DFT results

## Nb3TiO8 (Cmmm), [010] axis strained by -4.5%, remaining dimensions unchanged
DFT-PBE results
density of states within about 0.4 eV of the Fermi energy: 0.551 states/eV per atom
energy difference ΔE with respect to the unstrained lattice: 38.24 meV per atom
longitudinal stress in uniaxial tension (+) or compression (−): -23.98 GPa

## VSeTe (P-6m2)
rev-vdW-DF2 results
magnetization M: 0.27 μ_B/atom

## GaAlP2 (P3m1), biaxial ε∥ = +1.2%, (11-20) plane
SevenNet-l3i5 (machine-learned potential) results
mean atomic volume: 21.2 Å^3/atom

## InB2AlP4 (Amm2)
DFT-PBEsol results
reciprocal of the direction-averaged inverse hole effective mass: 0.262 mₑ

## alpha-lithium aluminium oxide
DFT-r2SCAN results
reciprocal of the direction-averaged inverse hole effective mass: 1.745 mₑ

## lead scandium tantalum oxide (Pmm2)
DFT-PBE results
remark: doubtful
reciprocal of the direction-averaged inverse hole effective mass: 0.593 mₑ

## bismuth tellurium chloride, 2D sheet, uniaxial strain εxx = -1.6%, x ∥ shortest lattice vector
SevenNet-0 (machine-learned potential) results
energy difference ΔE with respect to the unstrained lattice: 0.776 meV per atom
uniaxial stress (tension positive): -0.285 N/m

## W2SiGe (C2/m)
optB88-vdW results
E_f: 0.46 eV/atom

## NiCuAl6 (P-6m2)
DFT-PBEsol results
density of states within about 0.2 eV of the Fermi energy: 0.496 states/eV per atom

## Fe3Co (R-3m)
DFT-PBE results
remark: doubtful
density of states within about 0.2 eV of the Fermi energy: 1.537 states/eV per atom
spin polarization near EF: 13.84 %

## MnHgSe2 (R3m)
MACE-MPA-0 (machine-learned potential) results
remark: not the ground state
mean atomic volume: 28.5 Å^3/atom

## InGaSe2 (P4/mmm)
DFT-PBEsol results
calculated band gap: 0.00 eV